* GaMg2CuS4 (I-42m, No. 121), aluminum replacing magnesium, under the most favorable growth conditions for the defect: r²SCAN with HSE06 band edges (remark: further charges may be stable) formation energy ΔEf with the Fermi level at the center of the bandgap 0.09 eV